At the r2SCAN meta-GGA level, Y3As2Bi [P-3m1] shows a unit-cell parameter a of 4.207 angstrom, a c of 10.49 angstrom, a volumetric mass density of 6.461 g/cm^3, a mean nearest-neighbor separation of 2.957 angstrom, a minimum first-shell coordination distance d_min of Bi of 3.123 angstrom and a maximum first-shell bond length around bismuth of 3.123 angstrom.